| compound | space group | functional | remark | formation energy referenced to the P2/m phases of Cu$_{2}$AlGaO$_{4}$ and Cu$_{2}$AlInO$_{4}$ [meV atom⁻¹] |
|---|---|---|---|---|
| monoclinic Cu$_{4}$Al$_{2}$InGaO$_{8}$ | C2/m | r2SCAN+D3(BJ) | doubtful: it includes the strain energy of another functional's geometry | 15.63 |